According to r2SCAN with spin-orbit coupling, by independent particles and with the shift to HSE06's gap, at long wavelengths, Ca2P2Se6 in P21/c (gap: HSE06, wavelength: 589, thickness: 500) has a long-wavelength refractive index (IPA + SOC) of 2.50 and a long-wavelength birefringence in the independent-particle approximation with spin-orbit coupling of 0.081.